DFT results

LDA predicts that ZrPd2Au (I4/mmm) has a mean density of states in a window of roughly ±0.4 eV centred on E_F of 0.351 states/eV per atom. HSE gives orthorhombic Ti5Ir6Zn (Immm) a mean density of states in a window of roughly ±0.4 eV centred on E_F of 0.426 states/eV per atom. GGA-PBEsol gives a neutral missing Mg atom in monoclinic Ca4MgSn3 (C2/c) (32-atom cell) a mean density of states in a window of roughly ±0.4 eV centred on E_F of 0.705 states/eV per atom. GGA-PBEsol gives Ta2CrB6 (P6/mmm) a mean density of states in a window of roughly ±0.4 eV centred on E_F of 0.384 states/eV per atom, a spin polarization P close to the Fermi level of 29.97 % and a maximum spin magnetic moment on a single atom of 1.771 Bohr magnetons. HISS gives rhombohedral Zr3NbTe8 (R-3m) a mean density of states in a window of roughly ±0.4 eV centred on E_F of 0.321 states/eV per atom. HSE06+D3(BJ) predicts that trigonal TiPtSe3Te (P3m1) has a mean density of states in a window of roughly ±0.4 eV centred on E_F of 0.270 states/eV per atom. HSE gives Rh-site Pt (site 4 of 4) in tetragonal ScNb2Rh9 (P4/mmm) (11.1% Pt) a mean density of states in a window of roughly ±0.4 eV centred on E_F of 0.445 states/eV per atom. r²SCAN gives Y2Ir3Ga (P63/mmc) a mean density of states in a window of roughly ±0.4 eV centred on E_F of 0.577 states/eV per atom.